Within RPBE, an ordered substitutional alloy with Sb occupying 1/16 of the Si sites in Si in Fd3̄m (F4̄3m Si₁₅Sb cell, zero net charge, (111)[112̄] shear deformation with all other strains free to relax) is found to have a shear component of the Cauchy stress at an imposed shear strain of 1.4% of 0.48 GPa, a shear component of the Cauchy stress at an imposed shear strain of 3.5% of 1.12 GPa, a shear component of the Cauchy stress at an imposed shear strain of 7% of 1.94 GPa, a shear component of the Cauchy stress at an imposed shear strain of 10.5% of 2.72 GPa, a shear component of the Cauchy stress at an imposed shear strain of 14% of 3.70 GPa and a shear component of the Cauchy stress at an imposed shear strain of 17.5% of 4.69 GPa.